DFT results

Ga15ZnCu15CaTe32 [P1] by HSEsol => net magnetic moment 0.00 μB per atom
NbInZn2N4 [Pmn21] by r2SCAN+rVV10 => net magnetic moment 0.00 μB per atom
SnTi3Pb2Ba6O18 [Cm] by r2SCAN => density 7.04 g/cm³, energy above competing phases 20 meV/atom, cohesive energy 5.61 eV/atom
VSb2 (vanadium diantimonide) [I4/mcm] by PBEsol => formation energy -0.13 eV per atom
Bi3Te4 [R-3m] by r2SCAN+rVV10 => energy of the cheapest swap of two unlike atoms 0.36 eV
Al2CoLa(010) [Cmcm] by RPBE (remark: relaxed again to a volume 8% larger than its try's) => adsorption energy of N by RPBE -1.25 eV
U2SbN2 [I4/mmm] by r2SCAN => largest atomic moment 1.37 μB, magnetisation 0.37 T, size of the spin polarisation at Fermi level 98 %, lead of parallel spins over the best other order 29 meV per magnetic atom
Ta2Si (ditantalum silicide) [I4/mcm] by r2SCAN => bulk modulus 229 GPa